DFT results

When cubic CeFr2I6Na in Fm-3m is calculated with r2SCAN+U shifted to the HSE06 gap, the static refractive index n(0) is 1.75, the ε_inf is 3.08, the index of refraction at 589 nm is 1.79, the Abbe coefficient is 34, the energy at which direct absorption first reaches 1 per micrometre is 4.82 eV and the calculated absorption edge offset above E_g is 0.61 eV.

When the 119Sn Mössbauer spectrum of hexagonal CuHf6Sn2 in P-62m is calculated with DFT-r2SCAN, the δ(Sn) relative to CaSnO3 or SnO2 is 1.63 mm/s, the Mössbauer quadrupole splitting of tin is -0.73 mm/s, the EFG V_zz (Sn) is 8.83 ×10²¹ V/m² and the η_Q(Sn) is 0.00.

We ran r2SCAN+rVV10 on triclinic C10H26O6P2Sn in P-1 and found that its n(Sn 5s) per atom summed over filled states is 1.0, its occupied Sn 5s band center relative to the valence band maximum is -5.39 eV, its n(Sn 5p) per atom summed over filled states is 1.2, its occupied Sn 5p band center relative to the valence band maximum is -3.62 eV, its n(H 1s) per atom summed over filled states is 0.7 and its occupied H 1s band center relative to the valence band maximum is -3.91 eV.

When SnF2 in C2/m is calculated with r2SCAN+rVV10 shifted to the HSE06 gap, the static refractive index n(0) is 1.87, the ε_inf is 3.49, the index of refraction at 589 nm is 1.93, the optical anisotropy Δn in the long-wavelength limit is 0.156, the optical birefringence at 589 nm is 0.196 and the Abbe coefficient is 19.

When rhombohedral Ag2Al5 in R-3m is calculated with DFT-r2SCAN, the Ag–Al nearest-neighbor distance is 2.79 angstrom and the nearest-neighbour Al–Al distance is 2.79 angstrom.

We ran DFT-HSE06 on monoclinic Cl8In2NpSr in P2/m and found that its calculated energy gap is 0.00 eV.

When orthorhombic CuInSeTe2Zr in Cmcm is calculated with r2SCAN+rVV10, the Pugh's ductility index (B/G) is 1.45, the longitudinal sound velocity v_L is 3.46 km s⁻¹, the transverse acoustic velocity is 2.07 km s⁻¹, the average sound speed v_avg is 2.29 km s⁻¹, the T_Debye is 233 K and the minimum lattice thermal conductivity κ_min is 0.49 W/m·K.

When tetragonal Ba7O24SrTi8 in I4mm is calculated with DFT-r2SCAN, the n(Ba 5p) per atom summed over filled states is 5.9, the occupied Ba 5p band center relative to the valence band maximum is -10.23 eV, the n(Ti 3d) per atom summed over filled states is 2.0, the occupied Ti 3d band center relative to the valence band maximum is -3.10 eV, the n(O 2p) per atom summed over filled states is 5.1 and the occupied O 2p band center relative to the valence band maximum is -2.19 eV.

We ran r2SCAN+rVV10 on triclinic CdGa2SSe3 in P1 and found that its energy separation between the two highest valence bands is 0.00 eV.

When triclinic C28H22N2O18Sm2 in P-1 is calculated with r2SCAN+rVV10, the n(N 2p) per atom summed over filled states is 3.3, the occupied N 2p band center relative to the valence band maximum is -6.88 eV, the n(H 1s) per atom summed over filled states is 0.6, the occupied H 1s band center relative to the valence band maximum is -6.24 eV, the n(Sm 5d) per atom summed over filled states is 1.2 and the occupied Sm 5d band center relative to the valence band maximum is -4.23 eV.

We ran DFT-r2SCAN on tetragonal AmF8Fr2 in I4/mmm and found that its in-plane (ab) electron effective mass is 19 m₀ and its electron effective mass along the c axis is 16 m₀.

When LaPdGa2Al in I-4m2 is calculated with DFT-r2SCAN, the elastic modulus c11 is 149 GPa, the elastic modulus c12 is 49.4 GPa, the elastic modulus c13 is 78.7 GPa, the elastic modulus c33 is 144 GPa, the elastic modulus c44 is 42.6 GPa and the elastic modulus c66 is 43.6 GPa.